Simulation summary

2H-aluminium nitride, As atom occupying an Al lattice site by r2SCAN with HSE06 band edges -> transition level ε(2+/0) measured from the VBM 3.29 eV, transition level ε(2+/0) measured down from the CBM 2.31 eV, transition level ε(0/1-) measured from the VBM 4.64 eV, transition level ε(0/1-) measured down from the CBM 0.96 eV, transition level ε(1-/2-) measured from the VBM 4.66 eV, transition level ε(1-/2-) measured down from the CBM 0.94 eV
α-ZnP2O6 (C2/c), C on O's site, site 8f at 0.15 0.26 0.19 by DD-RSH-CAM -> transition level ε(4+/2+) measured from the VBM 3.39 eV, transition level ε(4+/2+) measured down from the CBM 6.38 eV, transition level ε(2+/1+) measured from the VBM 3.54 eV, transition level ε(2+/1+) measured down from the CBM 6.23 eV, transition level ε(1-/2-) measured from the VBM 5.84 eV, transition level ε(1-/2-) measured down from the CBM 3.93 eV
1T-zirconium disulphide, Cl atom occupying a S lattice site by r2SCAN+rVV10 with HSE06 band edges (remark: further charges may be stable) -> transition level ε(1+/0) measured from the VBM 1.66 eV, transition level ε(1+/0) measured down from the CBM 0.02 eV
YCuSe2 (P2/m), N on Se's site, site 2n at 0.26 0.5 0.17 by HSE06 -> transition level ε(0/1-) measured from the VBM 0.03 eV, transition level ε(0/1-) measured down from the CBM 1.58 eV
Ag2Al2SeS3 (C2, #5), vanadium atom occupying an Al lattice site by HSE06 -> transition level ε(1+/0) measured from the VBM 0.38 eV, transition level ε(1+/0) measured down from the CBM 2.53 eV, transition level ε(0/1-) measured from the VBM 2.37 eV, transition level ε(0/1-) measured down from the CBM 0.55 eV
CdGa4As4S (R3m, #160), C atom occupying an As lattice site, Wyck. 3a, frac. coords. 0 0 0.25 by HSE06 -> transition level ε(0/1-) measured from the VBM 0.04 eV, transition level ε(0/1-) measured down from the CBM 1.20 eV
KBaYSi2O7 (P21/c), F on O's site, site 4e at 0.26 0.54 0.63 by r2SCAN with HSE06 band edges -> transition level ε(1+/1-) measured from the VBM 5.27 eV, transition level ε(1+/1-) measured down from the CBM 1.22 eV
CuAu-ordered Ga0.5Al0.5As (P-4m2, #115), As vacancy by DD-RSH-CAM (remark: further charges may be stable) -> transition level ε(3+/1+) measured from the VBM 0.28 eV, transition level ε(3+/1+) measured down from the CBM 1.74 eV, transition level ε(1+/0) measured from the VBM 1.19 eV, transition level ε(1+/0) measured down from the CBM 0.83 eV, transition level ε(0/1-) measured from the VBM 1.23 eV, transition level ε(0/1-) measured down from the CBM 0.79 eV
BaTb2S4 (Pnma, #62), H interstitial defect by DD-RSH-CAM (remark: 4f levels left out) -> transition level ε(1+/1-) measured from the VBM 2.28 eV, transition level ε(1+/1-) measured down from the CBM 0.76 eV
TiGeO4 (P21/c, #14), Ge vacancy by r2SCAN with HSE06 band edges (remark: further charges may be stable) -> transition level ε(1+/4-) measured from the VBM 0.96 eV, transition level ε(1+/4-) measured down from the CBM 2.26 eV
CuAu-ordered Ga0.5Al0.5N (P-4m2, #115), N-on-Al antisite defect by HSE06 -> transition level ε(2+/1+) measured from the VBM 1.16 eV, transition level ε(2+/1+) measured down from the CBM 3.01 eV, transition level ε(1+/0) measured from the VBM 2.21 eV, transition level ε(1+/0) measured down from the CBM 1.96 eV, transition level ε(0/1-) measured from the VBM 2.62 eV, transition level ε(0/1-) measured down from the CBM 1.55 eV
Ba2CaWO6 (I4/m), Ca vacancy by HSE06 -> transition level ε(3+/2-) measured from the VBM 1.53 eV, transition level ε(3+/2-) measured down from the CBM 2.79 eV
Hf2(CN2)N2 (P-3m1, #164), Tm atom occupying a Hf lattice site by HSE06 (remark: 4f levels left out) -> transition level ε(1+/1-) measured from the VBM 0.47 eV, transition level ε(1+/1-) measured down from the CBM 3.07 eV
1T-stannic selenide (P-3m1, #164), As atom occupying a Se lattice site by HSE06 -> transition level ε(3+/1+) measured from the VBM 0.84 eV, transition level ε(3+/1+) measured down from the CBM 0.46 eV, transition level ε(1+/1-) measured from the VBM 0.90 eV, transition level ε(1+/1-) measured down from the CBM 0.41 eV
laurionite-type lead hydroxide iodide, O vacancy by r2SCAN with HSE06 band edges -> transition level ε(2+/0) measured from the VBM 1.28 eV, transition level ε(2+/0) measured down from the CBM 2.40 eV, transition level ε(0/2-) measured from the VBM 3.35 eV, transition level ε(0/2-) measured down from the CBM 0.33 eV
wurtzite gallium mononitride, Al atom occupying a Ga lattice site neighboring a Fe atom occupying a Ga lattice site by HSE06 -> transition level ε(0/1-) measured from the VBM 2.72 eV, transition level ε(0/1-) measured down from the CBM 0.47 eV
La(CN2)Cl (P21/m, #11), H interstitial defect by r2SCAN with HSE06 band edges -> transition level ε(1+/1-) measured from the VBM 2.98 eV, transition level ε(1+/1-) measured down from the CBM 1.68 eV
beta-divanadium pentoxide, S atom occupying an O lattice site, crystallographic site 2e, x/a = 0.68, y/b = 0.25, z/c = 0.0 by DD-RSH-CAM (remark: further charges may be stable) -> transition level ε(4+/1+) measured from the VBM 2.29 eV, transition level ε(4+/1+) measured down from the CBM 1.51 eV
2H-tungsten(IV) selenide (P63/mmc, #194), Zn atom occupying a W lattice site by DD-RSH-CAM (remark: further charges may be stable) -> transition level ε(1+/0) measured from the VBM 0.01 eV, transition level ε(1+/0) measured down from the CBM 1.51 eV, transition level ε(0/1-) measured from the VBM 0.38 eV, transition level ε(0/1-) measured down from the CBM 1.14 eV, transition level ε(1-/2-) measured from the VBM 1.20 eV, transition level ε(1-/2-) measured down from the CBM 0.32 eV
Li2MgBr4 (Cmmm, #65), Li-on-Mg antisite defect by r2SCAN with HSE06 band edges (remark: further charges may be stable) -> transition level ε(0/1-) measured from the VBM 1.50 eV, transition level ε(0/1-) measured down from the CBM 4.31 eV
rocksalt barium monotelluride (Fm-3m, #225), F atom occupying a Te lattice site by DD-RSH-CAM -> transition level ε(1+/0) measured from the VBM 2.72 eV, transition level ε(1+/0) measured down from the CBM 0.04 eV
Al2GeSe (I-42d), Al vacancy by r2SCAN with HSE06 band edges -> transition level ε(1+/0) measured from the VBM 0.65 eV, transition level ε(1+/0) measured down from the CBM 1.16 eV, transition level ε(0/1-) measured from the VBM 0.73 eV, transition level ε(0/1-) measured down from the CBM 1.08 eV, transition level ε(1-/2-) measured from the VBM 1.50 eV, transition level ε(1-/2-) measured down from the CBM 0.31 eV
ScAlTeO6 (P-31c, #163), Te vacancy by r2SCAN with HSE06 band edges (remark: further charges may be stable) -> transition level ε(4+/3+) measured from the VBM 0.41 eV, transition level ε(4+/3+) measured down from the CBM 4.89 eV, transition level ε(3+/2+) measured from the VBM 1.30 eV, transition level ε(3+/2+) measured down from the CBM 3.99 eV, transition level ε(2+/1+) measured from the VBM 1.59 eV, transition level ε(2+/1+) measured down from the CBM 3.71 eV
lambda-praseodymium orthoborate, native Pr interstitial by r2SCAN with HSE06 band edges (remark: 4f levels left out) -> transition level ε(0/1-) measured from the VBM 5.17 eV, transition level ε(0/1-) measured down from the CBM 1.17 eV, transition level ε(1-/2-) measured from the VBM 5.29 eV, transition level ε(1-/2-) measured down from the CBM 1.05 eV, transition level ε(2-/3-) measured from the VBM 5.84 eV, transition level ε(2-/3-) measured down from the CBM 0.50 eV